First-principles data

Copper at the germanium position in hexagonal GeO2 was studied in DD-RSH-CAM, where its Cu–O nearest-neighbour bond length for charge +2 equals 1.76 Å, its off-centre displacement of the Cu atom at charge +2 equals 0.89 Å, its Cu–O nearest-neighbour bond length for charge 0 equals 1.80 Å, its off-centre displacement of the Cu atom at charge 0 equals 0.44 Å, its Cu–O nearest-neighbour bond length for charge -1 equals 1.79 Å and its off-centre displacement of the Cu atom at charge -1 equals 0.16 Å.